Calculated properties

Task: estimate the a hydrogen-like model (on r2SCAN+rVV10's band mass) result for a Cl substitutional on Se in Bi₃InSe₆ (space group #160) (remark: a hydrogen-like estimate).
Answer: HSE06 depth of the defect's deepest level from the nearer band edge 0.00 eV and HSE06 chlorine donor ionization energy 0.00 eV

Q: What does HSE06 give for Mg₇Ti₁₀N₁₈ (space group #5)?
A: The theoretical energy gap is 1.31 eV.